HSE06 on r2SCAN geometries predicts that an O atom (neighbours In at 2.01 Å (which has 4 O), In at 2.11 Å (4 O), In at 2.14 Å (6 O); 2.23 Å from the defect) at an O vacancy (charge +1; the missing O was bonded to 2 In and 1 Zn; nearest metals Zn at 1.9 Å, In at 2.3 Å, In at 2.5 Å, Ga at 3.1 Å and Ga at 3.8 Å) in a-InGaZnO<sub>4</sub> at a low density of 5.24 g/cm³ (remark: not checked against measurements; a learned potential made the glass; this form is never the stable one in HSE06) has an isotropic ¹⁷O hyperfine coupling of -75.2 MHz, a principal ¹⁷O hyperfine value (smallest in size) of -68.9 MHz, a principal ¹⁷O hyperfine value (middle in size) of -69.8 MHz and a principal ¹⁷O hyperfine value (largest in size) of -86.9 MHz.